Calculated properties

r2SCAN+rVV10 gives a 2-atom Ni cluster on the bare m-HfO2(-111) surface (lowest-lying isomer found, unreacted with the support) (remark: this method missed its lab check; rests on an intact structure that is metastable against reacting with the surface) a cluster binding energy per atom vs. separated adatoms on the surface (positive = bound) of 0.74 eV and an E_detach (one atom to an isolated adatom) of 1.47 eV.
r2SCAN+rVV10 gives Ir2 cluster adsorbed on clean ZrN(100) (lowest-lying isomer found, unreacted with the support) (remark: this method missed its lab check) a cluster binding energy per atom vs. separated adatoms on the surface (positive = bound) of 0.29 eV, an E_detach (one atom to an isolated adatom) of 0.58 eV, an E_f/atom, referenced to the bulk metal of 1.54 eV and a mean adsorption energy per atom relative to free atoms (positive = exothermic) of 6.04 eV.
r2SCAN+rVV10 gives Au_3/α-cristobalite SiO2(101), F coverage 4.9 per nm² (lowest-lying isomer found, unreacted with the support) (remark: this method missed its lab check) a cluster binding energy per atom vs. separated adatoms on the surface (positive = bound) of 1.25 eV, an E_detach (one atom to an isolated adatom) of 1.29 eV, an E_f/atom, referenced to the bulk metal of 2.21 eV and a mean adsorption energy per atom relative to free atoms (positive = exothermic) of 1.60 eV.
GGA-PBEsol predicts that In cluster with 2 atoms on Al(111) (lowest-lying isomer found, unreacted with the support) (remark: the same calculation in r2SCAN+rVV10 missed its lab check) has a cluster binding energy per atom vs. separated adatoms on the surface (positive = bound) of 0.10 eV, an E_detach (one atom to an isolated adatom) of 0.20 eV and a mean adsorption energy per atom relative to free atoms (positive = exothermic) of 2.61 eV.
GGA-PBEsol predicts that Rh_2 cluster on 1L-MoS2 (lowest-lying isomer found, unreacted with the support) (remark: the same calculation in r2SCAN+rVV10 missed its lab check) has a cluster binding energy per atom vs. separated adatoms on the surface (positive = bound) of 0.38 eV, an E_detach (one atom to an isolated adatom) of 0.76 eV, an E_f/atom, referenced to the bulk metal of 2.45 eV and a mean adsorption energy per atom relative to free atoms (positive = exothermic) of 4.23 eV.
GGA-PBEsol gives cluster of 2 Rh atoms on Rh(111) (lowest-lying isomer found, unreacted with the support) (remark: the same calculation in r2SCAN+rVV10 missed its lab check) a cluster binding energy per atom vs. separated adatoms on the surface (positive = bound) of 0.35 eV, an E_detach (one atom to an isolated adatom) of 0.69 eV, an E_f/atom, referenced to the bulk metal of 1.38 eV and a mean adsorption energy per atom relative to free atoms (positive = exothermic) of 5.30 eV.
r2SCAN+rVV10 predicts that Co cluster with 3 atoms on Mo(110) (lowest-lying isomer found, unreacted with the support) (remark: this method missed its lab check; its magnetic state differs between methods) has a cluster binding energy per atom vs. separated adatoms on the surface (positive = bound) of 0.19 eV, an E_detach (one atom to an isolated adatom) of 0.32 eV and a mean adsorption energy per atom relative to free atoms (positive = exothermic) of 4.43 eV.
HSE06+D3(BJ)//r2SCAN+rVV10 predicts that a cluster of 6 Ru atoms on the clean β-Si3N4(0001) surface (lowest-lying isomer found, unreacted with the support) (remark: the same calculation in r2SCAN+rVV10 missed its lab check; the program warned about an electronic state; the surface is metastable, as it has a lower form) has a cluster binding energy per atom vs. separated adatoms on the surface (positive = bound) of -0.05 eV, a mean adsorption energy per atom relative to free atoms (positive = exothermic) of 5.05 eV and a splitting energy into 4-atom + 2-atom adsorbed clusters of 0.32 eV.
RPBE predicts that a 6-atom Cu cluster on Pt(111) (lowest form found, unreacted with the surface) (remark: the same calculation in r2SCAN+rVV10 missed its lab check) has a cluster binding energy per atom vs. separated adatoms on the surface (positive = bound) of 0.17 eV, an E_detach (one atom to an isolated adatom) of 0.26 eV, an E_f/atom, referenced to the bulk metal of 0.08 eV, a mean adsorption energy per atom relative to free atoms (positive = exothermic) of 2.96 eV, a splitting energy into 4-atom + 2-atom adsorbed clusters of 0.48 eV and a splitting energy into 3-atom + 3-atom adsorbed clusters of 0.40 eV.
GGA-PBEsol gives Pt_4 cluster on 1L-WS2 (lowest-lying isomer found, unreacted with the support) (remark: the same calculation in r2SCAN+rVV10 missed its lab check) a cluster binding energy per atom vs. separated adatoms on the surface (positive = bound) of 0.91 eV, an E_detach (one atom to an isolated adatom) of 1.98 eV, an E_f/atom, referenced to the bulk metal of 2.17 eV and a splitting energy into 2-atom + 2-atom adsorbed clusters of 3.02 eV.
HSE06+D3(BJ)//r2SCAN+rVV10 predicts that a 2-atom Au cluster adsorbed on H-passivated Si(100)-2×1, one H bonded to every dimer atom (most stable structure found, including reactions with the surface) (remark: the same calculation in r2SCAN+rVV10 missed its lab check; it reacts with the surface, and a lower structure may well be missing) has a cluster binding energy per atom vs. separated adatoms on the surface (positive = bound) of 0.50 eV and a mean adsorption energy per atom relative to free atoms (positive = exothermic) of 2.57 eV.
HSE06+D3(BJ)//r2SCAN+rVV10 predicts that a 2-atom Cu cluster on bare rutile TiO2(110) (lowest form found, unreacted with the surface) (remark: the same calculation in r2SCAN+rVV10 missed its lab check; the program warned about an electronic state; depends on the slab's thickness) has a cluster binding energy per atom vs. separated adatoms on the surface (positive = bound) of 0.70 eV and an E_detach (one atom to an isolated adatom) of 1.41 eV.